Simulation summary

When the Sn–Sn pair (neutral atoms, isolated) (collision: head-on, energy: CM frame, electronic state: lowest found) is calculated with scalar-relativistic ωB97M-V (remark: not checked against measurements), the internuclear separation at closest approach for E = 1000 eV is 0.729 Å and the internuclear separation at closest approach for E = 3000 eV is 0.527 Å.